Computed values

| Crystal | Case | Method | Remark | Result |
|---|---|---|---|---|
| bare Cu(111) slab | reaction [C4H9S]* + MoO2Cl2 → Cl* + [C4H9S]MoO2Cl at a full inhibitor layer of butanethiol (bound by BuSH → C4H9S* + ½ H2; 6.1 per nm²), A = 1.48 nm² per cell | r²SCAN+rVV10 | not checked against measurements | ΔE, separated reactants → separated products 0.74 eV |
| gas-phase reaction Si(OCH3)3(CH2CH2CH3) + cyclo[OSiH2OSiH2] → Si(OCH3)2(CH2CH2CH3)(OSiH2OSiH2OCH3) | second reactant: a molecular model of a siloxane ring of two Si; surface modeled: silica | PBE0-D3(BJ)//ωB97X-D3(BJ) | not checked against measurements | ΔHr(T = 298 K) -159.5 kJ/mol |
| Rh(111) (clean surface) | surface Rh atom (bonded to H and 9 Rh, and to C of the adsorbate; level with the adsorbate-free surface's top heavy atom) beside intact adsorbed MgCp2, adsorbate coverage of 1.01 per nm² | PBEsol ΔSCF on r²SCAN+rVV10 geometries | its lab check passed, but had no case like this; partly dissociated, with a bond stretched by over 18%; at best metastable, as a reacted form is lower | binding energy of the Rh 3d5/2 photoemission line (zero at the Fermi level, calibrated using one measured line) 306.92 eV; EB(Rh 3d5/2) − EB(substrate Rh 3d5/2) -0.30 eV |
| monolayer MoS2 with 2.9 F per nm² adsorbed | surface area of 1.40 nm² per cell | r²SCAN+rVV10 | a rebuilt layer, which a real surface needn't reach; its electronic state is in doubt | change in vacuum level on surface modification, aligned to the potential in the slab interior 0.17 eV |
| cyclo[C(CHCH2)CHCH(O)CHCHCH]_ad + O_ad → cyclo[C(CCH2)CHCH(O)CHCHCH]_ad + OH_ad on the (111) surface of Mo | - | optB88-vdW//rev-vdW-DF2 | the same calculation in rev-vdW-DF2 missed its lab check | ΔE‡ from the separately adsorbed reactants 1.10 eV |
| Rh self-interstitial migration along the CsCl-type RhAl Σ3[1-10](112) STGB | - | RPBE | not checked against measurements | segregation energy of the defect from the RhAl lattice interior (negative = trapped at the boundary) -2.42 eV |
| InGaZnO4 (amorphous, low density, 5.53 g/cm³) | O atom (bonded to 2 Ga; 3.48 Å from the defect) at interstitial H (charge -1; as H on metal; nearest metals Zn at 1.6 Å, Zn at 1.7 Å, In at 3.2 Å, In at 3.4 Å and Zn at 3.4 Å) | r2SCAN meta-GGA | such values missed their lab check; a learned potential made the glass; usually not the lowest form at this charge | ¹⁷O quadrupolar coupling constant C_Q 4.89 MHz; electric-field-gradient (EFG) asymmetry η 0.86 |
| unsupported (101) nanosheet comprising 8 cationic layers of orthorhombic Pca21-ZrO2 | biaxially strained by -3%, positive and negative faces capped with OH⁻ and H⁺ respectively, 1 of each per 35 Å² cell, polar axis [001] | r²SCAN+rVV10 | the same calculation in HSE06 missed its lab check; sensitive to the arrangement of H; the k-mesh can miss a band edge | IE from the bulk valence band edge (P⁺ face) 6.33 eV; ionisation energy I from bulk Ev at the surface with negative bound charge 6.40 eV |
| amorphous Si3N4 network | one He atom, at the bottleneck of one simulation cell, within a ring of 4 Si and 4 N, centered 1.39 Å from the nearest atom of the unperturbed glass, shortest contact He···N 2.04 Å | r²SCAN on r²SCAN+rVV10 geometries | not checked against measurements; a learned potential made the glass | activation energy for permeation, from the gas phase to the top of the easiest path through the glass 2.25 eV; percolation barrier for diffusion through the glass, measured from the deepest site 2.08 eV |
| In-Ga-Zn oxide (amorphous, 1:2:1 metal atomic ratio) | Ga atom (with a share of the trapped electrons; neighbours O at 1.90, 1.99, 2.00 and 2.20 Å; nearest metal Zn at 2.45 Å; 2.6 Å from the defect) at interstitial H (charge -1; as a hydroxyl; nearest metals Ga at 2.5 Å, Ga at 2.6 Å, Ga at 2.6 Å, Ga at 2.6 Å and In at 2.6 Å) | LAK ΔSCF on r²SCAN geometries | not checked against measurements; a learned potential made the glass; metals trap two of the electrons, and in HSE06 such forms are almost never as stable as charge +1; without the cell's charged background, about 0.2 eV higher per unit of positive charge | Ga 2p binding energy relative to the average for gallium in the defect-free film -0.86 eV |
| methylated amorphous SiO2 (a model of SiOCH), with 2.8 Si-CH3 and 1.4 OH per nm² | reaction OH* + imidazole → N2C3H3* + H2O, 1.45 nm² cell, gas at 10 Pa | transition-state theory on ωB97M-V//r²SCAN+rVV10 | r2SCAN+rVV10 missed its lab check on sticking probabilities; one patch of a glass that a learned potential made; the slab may have a lower form | kB T² d ln k/dT for the reaction from the adsorbed state at 250 °C 2.34 eV; common logarithm of the forward reaction rate coefficient (per second, from the adsorbed state) at 250 °C -9.7; log10 kr (reverse reaction, kr in s⁻¹) at 250 °C -2.1; log10 of the reactive sticking coefficient at 250 °C -17.9 |
| nitrided SiO2 on Si(110) | Si dangling bond (backed by three Si, a centre of the Pb family) near the interface, 1.0 Å into the Si from interface 2 | HSE06 hybrid DFT | one site in one model; this method failed its lab check | thermodynamic transition level ε(0/-1) relative to the valence band maximum of amorphous SiO2 4.57 eV; CTL (0/-1) depth below the a-SiO2 CBM 2.91 eV |